Q: What does r2SCAN with HSE06 band edges give for Hf_{Si} in alpha-silicon nitride (6c Wyckoff site, 4 N neighbors, mean distance 1.74 Å) (remark: a further charge may be stable; the carriers may be the host's own; a charge may not be stable)?
A: The lowest stable charge is -4 e.

Task: estimate the hybrid DFT (HSE06) result for Ni_{i} in hexagonal lanthana (remark: a lower state may be missing; a further charge may be stable; this method missed its lab check).
Answer: lowest stable charge -2 e

Task: estimate the r2SCAN with HSE06 band edges result for W_{Ge} in zinc-blende GeSi (No. 216) (remark: a charge may not be stable; a further charge may be stable).
Answer: lowest stable charge -2 e

Q: What does DD-RSH-CAM give for Au_{Si} in disilicon dinitride oxide (No. 36) (remark: a further charge may be stable)?
A: The lowest stable charge is -5 e.

Task: estimate the DD-RSH-CAM result for Fe on B's site in BN (F-43m) (remark: this method missed its lab check).
Answer: lowest stable charge -1 e

Task: estimate the hybrid DFT (HSE06) result for Sn_{Y} in cubic yttria (Wyckoff 8a site, 6-fold coordinated by O, mean neighbour distance 2.28 Å) (remark: a charge may not be stable; the carriers may be the host's own; a further charge may be stable; this method missed its lab check).
Answer: lowest stable charge -3 e

Q: What does r2SCAN+rVV10 with HSE06 band edges give for O_{i} in wurtzite cadmium sulphide (remark: a lower state may be missing; a charge may not be stable)?
A: The lowest stable charge is -2 e.

Q: What does r2SCAN with HSE06 band edges give for Ni_{B} in zinc-blende boron phosphide (No. 216) (remark: a charge may not be stable; this method missed its lab check)?
A: The lowest stable charge is -2 e.

Task: estimate the r2SCAN with HSE06 band edges result for Cu_{Li} in ferroelectric lithium tantalate (remark: a further charge may be stable; this method missed its lab check).
Answer: lowest stable charge 0.00 e

Q: What does r2SCAN with HSE06 band edges give for Fe_{Hf} in HZO (No. 65) (remark: a further charge may be stable; a charge may not be stable; the carriers may be the host's own; this method missed its lab check)?
A: The lowest stable charge is -3 e.

Task: estimate the DD-RSH-CAM result for B on Se's site in GeAsSe (Pnna) (remark: a charge may not be stable; a further charge may be stable).
Answer: lowest stable charge -3 e

Q: What does DD-RSH-CAM give for B_{i} in rhombohedral antimony(III) telluride (No. 166) (remark: a lower state may be missing; a further charge may be stable; this method missed its lab check)?
A: The lowest stable charge is 0.00 e.